rev-vdW-DF2 gives Al₂Y (Fd-3m) a mean density of states in a window of roughly ±0.2 eV centred on EF of 0.624 states/eV per atom, an isotropic shear modulus μ (Hill approximation) of 59.57 GPa, a Young's modulus E in the Hill approximation of 143.3 GPa, a second-order elastic constant C11 of 173.1 GPa, a second-order elastic constant C12 of 33.88 GPa and a second-order elastic constant C44 of 53.70 GPa. In the lab, it shows a C11 of 171 GPa.

DFT-PBEsol predicts that HfZr3WC5 (R3m) (+1.5% uniaxial strain along [11-20]) has a mean density of states in a window of roughly ±0.2 eV centred on EF of 0.234 states/eV per atom, an E_strained − E_unstrained of 3.607 meV per atom and a uniaxial stress σ (positive in tension) of 6.368 GPa.